According to HSE06, C6H3KN8O9 [P-1] has a computed energy band gap of 3.06 eV. At the HSE06 level, BaIn2Br6 [R3] shows a computed energy band gap of 2.86 eV. At the r2SCAN level, the Ta-V-Mo compound TaVMo6 [P4/mmm] shows a computed energy band gap of 0.00 eV. According to HSE06, cesium rubidium cobalt fluoride (Cs2RbCo2F7) [Imm2] has a computed energy band gap of 5.13 eV. At the HSE06 level, N2OSrTa [C2/m] shows a computed energy band gap of 2.97 eV. According to r2SCAN, Sc3PdGe3 [C2/m] has a computed energy band gap of 0.00 eV. At the r2SCAN level, Ca2AsN3 [Cmce] shows a computed energy band gap of 3.19 eV. At the HSE06 level, CsIO6Ru [P312] shows a computed energy band gap of 1.97 eV. According to HSE06, AgCuF2Se2Sr2 [P-4m2] has a computed energy band gap of 2.19 eV. According to HSE06, KO6Te2 [C2/m] has a computed energy band gap of 2.47 eV. According to HSE06, RbFe2Cl6 [C2] has a computed energy band gap of 1.74 eV. According to HSE06, KO4Sb2Tl [C2] has a computed energy band gap of 2.71 eV.